Computed values

YInGa$_{2}$S$_{6}$ (space group C2/c, no. 15) / r2SCAN meta-GGA / EFG V$_{zz}$ (Y) 2.95 ×10²¹ V/m² / asymmetry parameter of the electric field gradient at Y 0.02 / EFG V$_{zz}$ (In) -12.4 ×10²¹ V/m² / asymmetry parameter of the electric field gradient at In 0.31 / magnitude of the In quadrupole coupling constant 231 MHz / highest ν$_{NQR}$(In) 38.2 MHz
NaAg2RhCl8 (space group P-1) / r2SCAN+rVV10 / EFG V$_{zz}$ (Na) 0.66 ×10²¹ V/m² / asymmetry parameter of the electric field gradient at Na 0.79 / magnitude of the Na quadrupole coupling constant 1.66 MHz / highest ν$_{NQR}$(Na) 0.913 MHz / EFG V$_{zz}$ (Ag) -7.02 ×10²¹ V/m² / asymmetry parameter of the electric field gradient at Ag 0.47
SrIrO$_{3}$ (space group C2/c, no. 15) / r2SCAN meta-GGA / EFG V$_{zz}$ (Sr) 5.31 ×10²¹ V/m² / asymmetry parameter of the electric field gradient at Sr 0.25 / magnitude of the Sr quadrupole coupling constant 39.2 MHz / highest ν$_{NQR}$(Sr) 6.50 MHz
Hf$_{3}$NiPd$_{3}$As$_{4}$ (space group Pm, no. 6) / r2SCAN meta-GGA / EFG V$_{zz}$ (Ni) 4.01 ×10²¹ V/m² / asymmetry parameter of the electric field gradient at Ni 0.32 / magnitude of the Ni quadrupole coupling constant 15.7 MHz / highest ν$_{NQR}$(Ni) 7.99 MHz